DFT results

compound & space group & theory & result \\
\hline
monoclinic MgMnO(PO₄) & Cc, no. 9 & r²SCAN+U & 44 component of the elastic stiffness tensor in Voigt notation 57.8 GPa; 55 component of the elastic stiffness tensor in Voigt notation 65.3 GPa; 66 component of the elastic stiffness tensor in Voigt notation 63.5 GPa; 15 component of the elastic stiffness tensor in Voigt notation 18.3 GPa; 25 component of the elastic stiffness tensor in Voigt notation 32.6 GPa; 35 component of the elastic stiffness tensor in Voigt notation -17.2 GPa \\
Ca2Mn2P2N & C2/m & DFT (r2SCAN) & 11 component of the elastic stiffness tensor in Voigt notation 139 GPa; 12 component of the elastic stiffness tensor in Voigt notation 31.6 GPa; 13 component of the elastic stiffness tensor in Voigt notation 31.7 GPa; 22 component of the elastic stiffness tensor in Voigt notation 142 GPa; 23 component of the elastic stiffness tensor in Voigt notation 52.1 GPa; 33 component of the elastic stiffness tensor in Voigt notation 123 GPa \\
monoclinic Mn(SeO₃)₂ & P2₁/c, no. 14 & r²SCAN+U & 11 component of the elastic stiffness tensor in Voigt notation 148 GPa; 12 component of the elastic stiffness tensor in Voigt notation 30.3 GPa; 13 component of the elastic stiffness tensor in Voigt notation 19.5 GPa; 22 component of the elastic stiffness tensor in Voigt notation 38.6 GPa; 23 component of the elastic stiffness tensor in Voigt notation 31.4 GPa; 33 component of the elastic stiffness tensor in Voigt notation 62.6 GPa \\
monoclinic MnNbSe₄ & C2/m, no. 12 & r²SCAN+rVV10 & 46 component of the elastic stiffness tensor in Voigt notation -10.0 GPa \\
rhombohedral In₂GaVO₆ & R3, no. 146 & r²SCAN+U & 11 component of the elastic stiffness tensor in Voigt notation 317 GPa; 12 component of the elastic stiffness tensor in Voigt notation 192 GPa; 13 component of the elastic stiffness tensor in Voigt notation 121 GPa; 33 component of the elastic stiffness tensor in Voigt notation 252 GPa; 44 component of the elastic stiffness tensor in Voigt notation 63.1 GPa; 14 component of the elastic stiffness tensor in Voigt notation 16.1 GPa \\
tetragonal HfZrIn & I4mm, no. 107 & DFT (r2SCAN) & 11 component of the elastic stiffness tensor in Voigt notation 119 GPa; 12 component of the elastic stiffness tensor in Voigt notation 116 GPa; 13 component of the elastic stiffness tensor in Voigt notation 98.7 GPa; 33 component of the elastic stiffness tensor in Voigt notation 122 GPa; 44 component of the elastic stiffness tensor in Voigt notation 102 GPa; 66 component of the elastic stiffness tensor in Voigt notation 67.2 GPa \\
hexagonal Zr₃Ni₂Zn₃ & P-62m, no. 189 & DFT (r2SCAN) & 11 component of the elastic stiffness tensor in Voigt notation 164 GPa; 12 component of the elastic stiffness tensor in Voigt notation 94.1 GPa; 13 component of the elastic stiffness tensor in Voigt notation 111 GPa; 33 component of the elastic stiffness tensor in Voigt notation 156 GPa; 44 component of the elastic stiffness tensor in Voigt notation 60.8 GPa \\
CrPuO3 & Pnma & r²SCAN+U & 44 component of the elastic stiffness tensor in Voigt notation 93.4 GPa; 55 component of the elastic stiffness tensor in Voigt notation 113 GPa; 66 component of the elastic stiffness tensor in Voigt notation 103 GPa \\